Calculated properties

AMSET without the carriers' screening of phonons (r2SCAN's bands fitted to HSE06's, with spin-orbit coupling) predicts that Sn2InNa [P2_12_12_1] (temperature: 300, bands: hse06, carriers: electrons, doping: 19) has an n-type Seebeck coefficient S (10¹⁹ cm⁻³, 300 K, AMSET) of -137 μV K⁻¹, an AMSET power factor at 300 K and optimal electron doping along the most favourable axis of 38.2 μW/(cm K²) and a best-to-worst-axis S²σ ratio at 300 K from AMSET, at the electron concentration that maximizes the best-axis S²σ of 1.2. AMSET without the carriers' screening of phonons (r2SCAN's bands fitted to HSE06's, with spin-orbit coupling) predicts that ordered Cs0.5K0.5AgTe [P-3m1] (temperature: 300, bands: hse06, carriers: holes, doping: 19) has an AMSET-predicted Seebeck coefficient α at nh = 10¹⁹ cm⁻³ and T = 300 K of 183 μV K⁻¹, an AMSET-calculated p-type power factor maximized over carrier concentration at 300 K of 3.4 μW/(cm K²), an AMSET best-axis power factor S²σ at optimal hole doping at 300 K of 5.0 μW/(cm K²), an AMSET peak σS² along the most favorable axis divided by σS² along the least favorable axis at equal p-type doping and 300 K of 48.7 and a dimensionless figure of merit at 300 K, optimized over hole concentration, for an assumed phonon thermal conductivity of 0.09.